First-principles data

silicon carbodiimide nitride (space group Aea2, No. 41), B-on-N substitution, Wyckoff 8b site, 1-fold coordinated by C, mean neighbour distance 1.21 Å by HSE → distance from the B atom to its nearest neighbour, C (charge -1) 1.36 Å, displacement of the B atom from the lattice site (charge -1) 0.17 Å, distance from the B atom to its nearest neighbour, C (charge -2) 1.38 Å, displacement of the B atom from the lattice site (charge -2) 0.65 Å